Hg2ZnSe3 [P3m1] was studied in r2SCAN, where its volume equals 27 Å³ per atom.

Within mBEEF, Rh3IrYCa [R3m, no. 160] is found to have a volume of 17 Å³ per atom.